| Crystal | System | Theory | Remark | Bi 4f XPS chemical shift vs. Bi on the Si site (q = +1) [eV] |
|---|---|---|---|---|
| silicon | (Bi_Si + C_Si) complex, charge -1, atom: Bi with 3 Si at 2.65 to 2.66 Å and 1 C at 2.81 Å, part of the defect | HSE06 ΔSCF on r2SCAN geometries | such values missed their lab check, which had only other elements; one k-point can split like atoms by about 0.3 eV; the frozen core may make Bi's shifts too large | -1.32 |